r2SCAN with HSE06 band edges run on rhombohedral perovskite LaAlO3, Ta atom occupying a La lattice site, optimal growth conditions for doping, Ta at 0 eV and La at -3 eV on a chemical-potential scale where the pure elements are 0 (remark: a lower state may be missing; not checked against measurements) finished: charge-state -2 formation energy (EF at the VB maximum) = 14.84 eV
r2SCAN with HSE06 band edges + a polaron self-interaction correction run on BN in F-43m, Sc atom occupying a B lattice site, optimal growth conditions for doping, Sc at -2.06 eV and B at -0.33 eV on a chemical-potential scale where the pure elements are 0 (remark: not converged with the cell's size; not checked against measurements) finished: charge-state +1 formation energy (EF at the VB maximum) = 7.41 eV
r2SCAN with HSE06 band edges run on ferroelectric LiTaO3, Cu atom occupying a Ta lattice site, optimal growth conditions for doping, Cu at -0.47 eV and Ta at -8.51 eV on a chemical-potential scale where the pure elements are 0 (remark: not checked against measurements) finished: charge-state -2 formation energy (EF at the VB maximum) = 7.47 eV, charge-state -3 formation energy (EF at the VB maximum) = 10.22 eV, charge-state -4 formation energy (EF at the VB maximum) = 14.43 eV, E_form (EF at midgap) = 2.04 eV
r2SCAN with HSE06 band edges run on wurtzite BeO, Cr in an interstitial position, at the chemical-potential limit giving the lowest formation energy, Δμ(Cr) = 0 eV (elemental reference) (remark: a lower state may be missing; the guest may have taken a host atom's site; not checked against measurements) finished: charge-state -1 formation energy (EF at the VB maximum) = 19.17 eV
DFT-HSE06 run on cubic Sc2O3 in Ia-3, Ir on Sc's site, on the 8a site with 6 O neighbours at a mean 2.12 Å, with the pure elements as reservoirs (remark: a hybrid suits this metal reservoir poorly; not checked against measurements) finished: charge-state -1 formation energy (EF at the VB maximum) = 12.95 eV, charge-state -3 formation energy (EF at the VB maximum) = 22.72 eV, charge-state -4 formation energy (EF at the VB maximum) = 27.68 eV
r2SCAN with HSE06 band edges run on cubic BAs in F-43m, K atom occupying a B lattice site, optimal growth conditions for doping, K at -1.74 eV and B at -0.24 eV on a chemical-potential scale where the pure elements are 0 (remark: not converged with the cell's size; not checked against measurements) finished: charge-state 0 formation energy (EF at the VB maximum) = 8.75 eV, charge-state -1 formation energy (EF at the VB maximum) = 9.73 eV, charge-state -2 formation energy (EF at the VB maximum) = 11.24 eV, E_form (EF at midgap) = 8.75 eV
r2SCAN+rVV10 with HSE06 band edges run on magnesium cadmium telluride (Mg3CdTe4) in P-43m, H atom occupying a Te lattice site, ordered alloy, under the most favorable growth conditions for the defect, Δμ_H = -0.71 eV and Δμ_Te = -1.03 eV relative to the elemental phases (remark: not checked against measurements) finished: charge-state +1 formation energy (EF at the VB maximum) = 1.11 eV, charge-state -1 formation energy (EF at the VB maximum) = 4.83 eV, charge-state -2 formation energy (EF at the VB maximum) = 8.12 eV, E_form (EF at midgap) = 2.49 eV
r2SCAN with HSE06 band edges run on hafnium zirconium oxide (HfZrO4) in P-1, Se atom occupying an O lattice site, ordered alloy, Wyckoff position 2i with 1 Hf, 2 Zr and 1 O neighbors at an average distance of 2.20 Å, most favorable growth conditions for this defect, Δμ_Se = -0.21 eV, Δμ_O = -3.46 eV (remark: not checked against measurements) finished: charge-state +3 formation energy (EF at the VB maximum) = -2.48 eV, charge-state +2 formation energy (EF at the VB maximum) = -1.18 eV, charge-state +1 formation energy (EF at the VB maximum) = 1.28 eV, charge-state 0 formation energy (EF at the VB maximum) = 3.27 eV, E_form (EF at midgap) = 3.27 eV
r2SCAN with HSE06 band edges run on fluorite CeO2, Ni in an interstitial position, at the chemical-potential limit giving the lowest formation energy, Δμ(Ni) = 0 eV (elemental reference) (remark: a lower state may be missing; not checked against measurements) finished: charge-state +3 formation energy (EF at the VB maximum) = -3.32 eV, charge-state +2 formation energy (EF at the VB maximum) = -2.45 eV, charge-state +1 formation energy (EF at the VB maximum) = -0.31 eV, charge-state 0 formation energy (EF at the VB maximum) = 2.83 eV, E_form (EF at midgap) = 1.18 eV
r2SCAN with HSE06 band edges run on yttrium aluminum nitride (YAl3N4) in Cm, Pd atom occupying an Al lattice site, ordered alloy, 2a site coordinated by 4 N at an average distance of 1.95 Å, under the growth conditions most favorable for this defect, Δμ_Pd = -0.22 eV and Δμ_Al = -2.23 eV relative to the elemental phases (remark: the host itself is unstable; the chemical potentials are unsure; not checked against measurements) finished: charge-state +2 formation energy (EF at the VB maximum) = 2.00 eV, charge-state +1 formation energy (EF at the VB maximum) = 2.91 eV, charge-state 0 formation energy (EF at the VB maximum) = 3.91 eV, charge-state -1 formation energy (EF at the VB maximum) = 5.84 eV, charge-state -2 formation energy (EF at the VB maximum) = 8.38 eV, charge-state -3 formation energy (EF at the VB maximum) = 11.67 eV
r2SCAN+rVV10 with HSE06 band edges run on stibnite (Sb2S3), Te atom occupying a S lattice site, Wyckoff 4c, CN = 3 (Sb), d_avg = 2.63 Å, growth conditions minimizing the formation energy, with μ_Te − μ_Te(element) = -0.22 eV and μ_S − μ_S(element) = -0.53 eV (remark: a lower state may be missing; not checked against measurements) finished: charge-state +2 formation energy (EF at the VB maximum) = -0.66 eV, charge-state 0 formation energy (EF at the VB maximum) = 0.29 eV, charge-state -2 formation energy (EF at the VB maximum) = 3.35 eV, E_form (EF at midgap) = 0.29 eV
r2SCAN+rVV10 with HSE06 band edges run on BiSbTe3 in P2/m, Nb atom occupying a Bi lattice site, ordered alloy, under the most favorable growth conditions for the defect, Δμ_Nb = -1.31 eV and Δμ_Bi = -0.41 eV relative to the elemental phases (remark: an unsure finite-size correction; a lower state may be missing; the defect may not keep this charge in a larger cell; not checked against measurements) finished: charge-state -2 formation energy (EF at the VB maximum) = 2.98 eV
r2SCAN with HSE06 band edges run on YAG (Y3Al5O12) in Ia-3d, Pb atom occupying an Al lattice site, at the 16a Wyckoff position, CN = 6 (O), d_avg = 1.92 Å, growth conditions most favourable for incorporation, Δμ(Pb) = -1.39 eV, Δμ(Al) = -6.85 eV, zero = pure element (remark: not checked against measurements) finished: charge-state +1 formation energy (EF at the VB maximum) = -1.18 eV, charge-state 0 formation energy (EF at the VB maximum) = 2.69 eV, charge-state -1 formation energy (EF at the VB maximum) = 6.32 eV, E_form (EF at midgap) = 1.95 eV
r2SCAN+rVV10 with HSE06 band edges run on MgZnSe2 in P-4m2, Co on Zn's site, an ordered alloy, in the growth that favours it most, with chemical potentials relative to the elements of 0 eV for Co and -1.02 eV for Zn (remark: the defect may not keep this charge in a larger cell; not checked against measurements) finished: charge-state +2 formation energy (EF at the VB maximum) = 0.35 eV
r2SCAN+rVV10 with HSE06 band edges run on gallium aluminum antimonide (GaAlSb2) in P-4m2, Fe atom occupying a Ga lattice site, ordered alloy, under the most favorable growth conditions for the defect, Δμ_Fe = -0.1 eV and Δμ_Ga = -0.41 eV relative to the elemental phases (remark: not checked against measurements) finished: charge-state 0 formation energy (EF at the VB maximum) = 1.43 eV, charge-state -1 formation energy (EF at the VB maximum) = 1.95 eV, charge-state -2 formation energy (EF at the VB maximum) = 3.25 eV, E_form (EF at midgap) = 1.40 eV
r2SCAN with HSE06 band edges run on Al7BN8 in Cm, interstitial Fe, an ordered alloy, in the growth that favours it most, with chemical potentials relative to the elements of 0 eV for Fe (remark: a lower state may be missing; an unsure finite-size correction; not checked against measurements) finished: charge-state +3 formation energy (EF at the VB maximum) = -1.72 eV